antiperovskite Ho3InN(110) slab / r²SCAN / surface formation energy 1.52 J m⁻²